compound & space group & case & method & mean outward relaxation of the nearest neighbours around the defect [Å] & maximum atomic displacement in the host lattice [Å] \\
\hline
Ni$_{2}$In$_{3}$ & P$\bar{3}$m1, trigonal & neutral $\mathrm{V_{In}}$ (6-fold site), simulation box of 30 atoms & PBEsol & 0.067 & 0.222 \\
ordered Hf$_{0.25}$Zr$_{0.25}$Ti$_{0.5}$O$_{2}$ & P2, monoclinic & neutral $\mathrm{Hf_{Ti}}$ (site 1 of 2), simulation box of 24 atoms & r²SCAN & 0.073 & 0.136 \\
HfNbAl$_{6}$ & C2/m, monoclinic & neutral $\mathrm{V_{Al}}$ (next to 8 Al, 2 Hf and 2 Nb), simulation box of 48 atoms & PBE & -0.022 & 0.085 \\
rock-salt BaS & Fm-3m & neutral Ba vacancy, 32-atom cell & r²SCAN & 0.165 & 0.165 \\